Computed values

At the r2SCAN on r2SCAN+rVV10 geometries level, an O atom (in C2H6AlO3; bonded to C and O; accepting an H bond from O) of the adsorbed product of the step O-AlMe2* + O3 → O-AlMe(CH2-OOOH)* (earlier: AlMe3 monomer binds at O-H and loses Me as CH4) on hydroxylated (0001) surface of α-Al2O3 with a bridging OH density of 15.3 nm⁻² (surface coverage 0.73 nm⁻²) (remark: the product may have lower forms; less sure, as electrons probably drifted into a level that the hole pulls down) shows a Bader charge of O with the core hole (hole charge included) of -0.35 e and a ΔN_Bader of the adsorbate (core-hole state minus ground state, overestimates charge transfer) of 0.15. At the RPBE level, Th segregated at the Σ3 (112)[1-10] symmetric tilt grain boundary in fcc Ir (one impurity atom per 0.72 nm²) (remark: only its sign in r2SCAN was checked against measurements) shows a solute-induced change in the work of separation per solute atom in the Rice-Wang model, lowest-energy site on either fracture surface (negative = embrittling) of -2.55 eV. According to r²SCAN, interfacial Zr in the Mo(110)/Al2O3(0001) coincidence interface (alpha polymorph of Al2O3, Al-terminated) (solute at the most open of the Mo sites, 0.77 nm² of interface per solute, matching 11:4 surface unit cells, rotated 7.1°, Al2O3 at 2.4% and -3.9% strain) (remark: not checked against measurements; an idealized interface, with no sites tried inside the Al2O3; the cell's two interfaces act on each other across the thin layer) has a solute binding energy relative to a substitutional site in bulk Mo, negative if bound of -0.37 eV. At the r2SCAN-D4//ωB97X-D3(BJ) level, the gas-phase ligand exchange Rh(MeCp)(chd) + AlH3 → RhH(chd) + AlH2(MeCp) (chd: 1,3-cyclohexadiene) (remark: not checked against measurements; one step's saddle wasn't found in DFT) shows an enthalpy change at 298 K from the separated reactants to the singlet activated complex of step 1 of 2 of -2.1 kJ/mol. At the ωB97M-V//ωB97X-D3(BJ) level, gaseous SiMe2Cl (name: chlorodimethylsilicon) shows an AEA of 1.60 eV. At the PBEsol ΔSCF on r2SCAN+rVV10 geometries level, a C atom (in C2H6N; bonded to 3 H and N; one of 2 alike) of the adsorbed product of the step SiMe3(NMe2) → SiMe3* + NMe2* on adsorbate-free Pd (111) facet (surface coverage 0.95 nm⁻²) (remark: not checked against measurements; the product may have lower forms) shows a C 1s core-level shift vs. C bound to 3 H and N in gas-phase DMATMS after adding the work function of the adsorbate-free surface of -0.94 eV. At the r²SCAN level, a free-standing wire, 0.47 nm across and running along [2-1-10], of Pd2Si (palladium silicide) in P-62m (8 atoms/cell, cell formula Pd5Si3) (remark: not checked against measurements; partly reconstructed from the ideal cut; magnetic here, unlike the bulk, perhaps spuriously) shows an energy ΔE above the bulk crystal at T = 0 K with diamond-phase Si as the reservoir for atoms in excess of stoichiometry of 1.317 eV per atom and an excess energy normalized by nominal surface area (T = 0 K, extra atoms referred to diamond-phase Si) of 1.76 J m⁻². At the r2SCAN+rVV10 level, the etch step *AlCl2 + *Cl → AlCl3(g) (the Al is an adatom, and takes Cl from the terrace) on NiAl(110) at a terrace Cl density of 4.3 per nm² (periodic surface cell, 0.92 nm² in area) shows an Al-Cl separation at the saddle point (bond formed in the reaction) of 3.24 Å, a Ni-Cl separation at the saddle point (bond broken in the reaction) of 3.49 Å and a lower bound on the magnitude of the transition-state imaginary frequency of 90 cm^-1.